| compound | system | method | remark | result |
|---|---|---|---|---|
| the gas-phase dissociation GaMe⁺ → Ga + CH3⁺ | - | ωB97M-V//ωB97X-D3(BJ) | not checked against measurements | D(0 K) 4.59 eV |
| clean copper (111) surface | reaction Hf(NMe2)4 → C8H23HfN4* + H* (by C-H scission; Hf(NMe2)4 = tetrakis(dimethylamido)hafnium) at a full inhibitor layer of butylamine (bound by BuNH2 → C4H10N* + ½ H2; 6.1 per nm²), less one molecule per cell,, 1.48 nm² cell, gas at 10 Pa | transition-state theory on optB88-vdW//r2SCAN+rVV10 | not checked against measurements; with estimated vibrations | log10(k/s⁻¹) from the adsorbed state at 250 °C -15.7 |
| (101)-oriented α-cristobalite SiO₂ with a single-silanol surface concentration of 4.9 × 10¹⁴ cm⁻² | C atom (in C9H22N3, which has no bond to the surface; bonded to 3 N) of reacted N,N'-diisopropyl-N'',N''-dimethylguanidine (turned into C9H22N3 (with H from the slab, with no bond to the surface)), coverage 0.61 per nm² | PBEsol ΔSCF on r2SCAN+rVV10 geometries | its lab check passed, but had no case like this; other products may be lower | C 1s binding energy (referenced to the vacuum level of the adsorbate-free surface, calibrated to one measured line) 293.94 eV |
| an isolated pair of neutral Xe and Tl atoms | lowest electronic state found, relative to the separate atoms | scalar-relativistic LDA | not checked against measurements; lacks spin-orbit coupling, which matters here | interatomic potential energy U(r) at r = 3.25 Å -0.157 eV; interatomic potential energy U(r) at r = 3.5 Å -0.165 eV |